Simulation summary

| formula | space group | system | theory | remark | calculated band gap [eV] | observed |
|---|---|---|---|---|---|---|
| BaPtTe | I4_1md | - | HISS | doubtful | 0.35 | - |
| Ta2W2Nb | I4mm | - | PBEsol+DMFT | - | 0.00 | - |
| NaSrZnBi | F-43m | - | HSEsol | - | 0.39 | - |
| NaAg2Cl3 | Immm | - | HSE06 hybrid DFT | - | 2.58 | - |
| BaAl2O4 | C2 | -2.4% uniaxial strain along [001] | HSE06 hybrid DFT | - | 5.90 | unstrained BaAl2O4 (P63): band gap 5.8 eV (approximate) |
| In5NP2As2 | R3m | -1.6% biaxial strain in the (0001) plane | r²SCAN50 | - | 1.36 | - |
| CdInGaSe2Te2 | C2 | ε = +2.4% along [001], all other strain components zero | DSH | - | 2.02 | - |
| CuYSn | P6_3mc | - | DFT-LDA | - | 0.00 | - |